Simulation summary

When SnSi3O8 (space group C2) (+3% biaxial strain in the (001) plane) is calculated with PBEsol (remark: doubtful), the cell length b is 7.396 Å, the lattice parameter c is 7.243 Å, the shortest center-to-vertex distance in the O coordination polyhedron is 1.616 Å and the out-of-plane strain normal to (001) is 0.062 %.
We ran LDA on C4H8N10O8 (space group P-1) (-1.6% biaxial strain parallel to (010)) (remark: doubtful) and found that its me* is 4.61 m_0.
We ran HLE17 on AgCNTe (space group Pnnm) and found that its absorption edge at α = 10 μm⁻¹ is 3.548 eV, its reflectivity R(λ = 589 nm) is 13.03 %, its refractive index at 589 nm is 2.130, its 589 nm extinction coefficient is 0.000, its refractive index at 193 nm is 1.379 and its 193 nm extinction coefficient is 0.761.
When BaIrO2 (space group Cmcm) is calculated with HSE12s, the DOS near EF (about ±0.2 eV) is 0.362 states/eV per atom.